Simulation summary

ScPd2Pb [Fm-3m], (110) surface, 7.0 Å film; r²SCAN+rVV10; work function 4.18 eV